First-principles data

LDA gives RbKMg2F6 (P4/mmm) a calculated minimum direct band gap of 7.235 eV.
HSE06@PBE predicts that Al2PAs (P-4m2, No. 115) (-2.4% (001) biaxial strain) has a calculated minimum direct band gap of 2.213 eV.
HSE06@PBE predicts that 3R-MoSSe has a calculated minimum direct band gap of 2.198 eV.
r2SCAN+rVV10 predicts that AsS (C2/c, No. 15) has a calculated minimum direct band gap of 2.015 eV.
PBEsol gives β-Y2Si2O7 a calculated minimum direct band gap of 4.847 eV.
PBEsol gives Pb2ZrTiO6 (P4/mmm) a calculated minimum direct band gap of 1.647 eV.
LDA gives tetragonal SiS2 a calculated minimum direct band gap of 2.714 eV.
PBE predicts that SrPbCl4 (R-3m) (+4.5% uniaxial strain along [11-20]) has a calculated minimum direct band gap of 4.267 eV.